Computed values

Crystal; Space group; System; Theory; Remark; Result
tetragonal MnPd4; I4/m; (1 1 0) surface plane, 12.9 Å film; HSE06; not the ground state; magnetic moment 1.08 μB per atom
triclinic CsH3O6P2; P-1; Va_{O} (q = 0) (site 2 of 6), 24-atom cell, from the pure elements; MACE-MPA-0 (machine-learned potential); -; defect formation energy 3.72 eV
monoclinic AgCrFO3; C2/m; freestanding sheet, 1 layer; HSE06+D3; -; energy of cleavage 0.33 J/m2
Y3CoTe; P21/m; (110) surface, 13.8 Å film; HSE06; -; near-Fermi-level density of states (DOS, window half-width ≈ 0.2 eV) 0.650 states/eV per atom
trigonal CuGaMg3PdY3; P3; -; r2SCAN; -; near-Fermi-level density of states (DOS, window half-width ≈ 0.4 eV) 0.686 states/eV per atom
ilmenite-type O3SnZn; R-3; Pb_{Zn}, 1 in 8; HSE06; -; "length of lattice vector a 5.357 Å; cell length c 14.32 Å; average nearest-neighbor distance at the 6-coordinate dopant site 2.432 Å; relative change in volume per atom 3.892 %"
orthorhombic Au3BiIn2; Cmcm; (0 1 0) surface plane, 3.8 Å film; HSE06; -; work function 3.97 eV
rhombohedral BrH2Lu; R-3m; freestanding sheet, 1 layer; HSE06+D3; -; electron affinity (EA) 2.78 eV
B19 PtV; -; (0 0 1) surface plane, 14.2 Å film; rev-vdW-DF2; doubtful: it includes the strain energy of another functional's geometry; surface formation energy 2.43 J/m2
orthorhombic PdPtTi2; Cmmm; -; HSE06; -; near-Fermi-level density of states (DOS, window half-width ≈ 0.4 eV) 0.842 states/eV per atom
rhombohedral FeO2Pt; R-3m; (11-20) surface plane, 6.9 Å film; HSE06; -; calculated Eg 0.00 eV
monoclinic ordered PbSnS0.5Te1.25Se0.25; P2/m; -; PBEsol; -; energy of mixing ΔE_mix (reference states: Pb2Sn2SSe3 and Pb2Sn2STe3, both in space group R-3m) 5.288 meV per atom
triclinic Al4AsCs4Te7; P1; close pair; HSE12s; doubtful: it includes the strain energy of another functional's geometry; binding energy Eb of the defect pair (negative for attraction) -0.615 eV
orthorhombic BaNiSi; Cmce; (0 0 1) surface plane, 7.5 Å film; r2SCAN; -; surface formation energy 1.17 J/m2
rhombohedral AlY4Zn3; R-3m; (10-10) surface plane, 5.8 Å film; r2SCAN; -; surface formation energy 1.28 J/m2
Ba6ZrO8; Fm-3m; -; SevenNet-l3i5 (machine-learned potential); -; E_form -2.70 eV/atom